DFT results

1. SrBe2P2 (I4/mmm), temperature: 300: Boltzmann equation in PET-OMAD (on a structure that the potential relaxed and DFT didn't) free path beyond which half of the heat is carried at 300 K by the Boltzmann equation in a learned potential 5.0 nm
2. CuNbSe2 (P6_3mc), temperature: 300: Boltzmann equation in PET-OMAD (on a structure that the potential relaxed and DFT didn't) free path beyond which half of the heat is carried at 300 K by the Boltzmann equation in a learned potential 96.3 nm
3. ZrGe2PoO8 (I-4), temperature: 300: Boltzmann equation in PET-MAD (on a structure that the potential relaxed and DFT didn't) free path beyond which half of the heat is carried at 300 K by the Boltzmann equation in a learned potential 22.5 nm
4. rutile ZnF2, temperature: 300: Boltzmann equation in PET-MAD (on a structure that the potential relaxed and DFT didn't) free path beyond which half of the heat is carried at 300 K by the Boltzmann equation in a learned potential 10.6 nm
5. NaCo2AuO4 (P-6m2), temperature: 300: Boltzmann equation in PET-MAD (on a structure that the potential relaxed and DFT didn't) free path beyond which half of the heat is carried at 300 K by the Boltzmann equation in a learned potential 47.3 nm
6. SrNiF6 (R-3), temperature: 300: Boltzmann equation in PET-MAD (on a structure that the potential relaxed and DFT didn't) free path beyond which half of the heat is carried at 300 K by the Boltzmann equation in a learned potential 6.0 nm
7. Al5Sb2As3 (I-4m2), temperature: 300: Boltzmann equation in PET-MAD (on a structure that the potential relaxed and DFT didn't) free path beyond which half of the heat is carried at 300 K by the Boltzmann equation in a learned potential 185.3 nm
8. CeY2O4Cl2 (I4/mmm), temperature: 300: Boltzmann equation in PET-OMat (on a structure that the potential relaxed and DFT didn't) free path beyond which half of the heat is carried at 300 K by the Boltzmann equation in a learned potential 5.2 nm
9. YZnPO (R-3m), temperature: 300: Boltzmann equation in PET-OMAD (on a structure that the potential relaxed and DFT didn't) free path beyond which half of the heat is carried at 300 K by the Boltzmann equation in a learned potential 46.2 nm
10. K4HgP2 (R-3m), temperature: 300: Boltzmann equation in PET-MAD (on a structure that the potential relaxed and DFT didn't) free path beyond which half of the heat is carried at 300 K by the Boltzmann equation in a learned potential 20.3 nm
11. HfTeSe (P3m1), temperature: 300: Boltzmann equation in PET-OMAD (on a structure that the potential relaxed and DFT didn't) free path beyond which half of the heat is carried at 300 K by the Boltzmann equation in a learned potential 35.9 nm
12. V2O5 (C2/m), temperature: 300: Boltzmann equation in PET-OMat, on a structure that the potential relaxed and DFT didn't free path beyond which half of the heat is carried at 300 K by the Boltzmann equation in a learned potential 5.4 nm